[PBEsol] indium aluminum nitride (In₃Al₄N₇) (Imm2), N-site P (P_N) (next to 3 Al and 1 In), site fraction 1/14: computed widest DOS gap near the Fermi level EF = 0.627 eV, computed energy separation between the highest filled and lowest empty states = 0.627 eV
[PBEsol] Fe₇Pt₆ intermetallic (R-3m): net magnetization = 1.55 μB/atom
[TM] wurtzite-derived Mg₂PN₃, P-site Co (Co_P), site fraction 1/6 (remark: doubtful: it includes the strain energy of another functional's geometry): substitution energy E_sub = 5.14 eV
[HSE12s] SrMg₅ intermetallic (P6/mmm), neutral H interstitial (Hᵢ), 72-atom host supercell: DOS near EF (about ±0.4 eV) = 0.496 states/eV per atom